Calculated properties

We ran r2SCAN+D3(BJ) on a nanosheet of S2 Si1 and found that its calculated band gap is 1.79 eV.

We ran r2SCAN+rVV10 on Ba2 Ga1 Nb1 O6 (No. 225) and found that its calculated band gap is 3.81 eV.